Simulation summary

| Crystal | Symmetry | System | Theory | Result |
|---|---|---|---|---|
| Zr₂LaNaO₆ | Imm2 | - | GGA-PBE | theoretical Eg (direct) 3.848 eV |
| wurtzite H₄NF | - | +1% biaxial strain in the (0001) plane, other dimensions held | r²SCAN | ε(0) 4.2 |